First-principles data

[r2SCAN meta-GGA] Li2AgSnF8 (Cmmm): avg. Bader vol. (Li) = 3.2 Å3, avg. Bader vol. (Ag) = 15.4 Å3, avg. Bader vol. (Sn) = 9.2 Å3, avg. Bader vol. (F) = 14.5 Å3
[r2SCAN meta-GGA] AgTa3O8 (P21/c): avg. Bader vol. (Ag) = 17.2 Å3, avg. Bader vol. (Ta) = 9.4 Å3, avg. Bader vol. (O) = 13.0 Å3
[r²SCAN+U+rVV10] SrPb2MnCl8 (No. 10): avg. Bader vol. (Sr) = 19.2 Å3, avg. Bader vol. (Pb) = 24.1 Å3, avg. Bader vol. (Mn) = 11.6 Å3, avg. Bader vol. (Cl) = 33.1 Å3
[r2SCAN meta-GGA] TaNb5W6 (No. 71): avg. Bader vol. (Ta) = 15.0 Å3, avg. Bader vol. (Nb) = 14.2 Å3, avg. Bader vol. (W) = 19.2 Å3
[r2SCAN meta-GGA] ScAlGe2 (P4/mmm): avg. Bader vol. (Sc) = 11.2 Å3, avg. Bader vol. (Al) = 14.1 Å3, avg. Bader vol. (Ge) = 22.4 Å3
[r²SCAN+rVV10] C14H12BrNO2 (No. 7): avg. Bader vol. (C) = 10.0 Å3, avg. Bader vol. (H) = 5.8 Å3, avg. Bader vol. (O) = 15.6 Å3, avg. Bader vol. (N) = 15.2 Å3, avg. Bader vol. (Br) = 38.7 Å3
[r²SCAN+rVV10] KPdPu2Se4 (No. 63): avg. Bader vol. (K) = 20.5 Å3, avg. Bader vol. (Pd) = 20.7 Å3, avg. Bader vol. (Pu) = 20.9 Å3, avg. Bader vol. (Se) = 32.0 Å3
[r²SCAN+rVV10] In2Bi (No. 69): avg. Bader vol. (In) = 26.0 Å3, avg. Bader vol. (Bi) = 31.8 Å3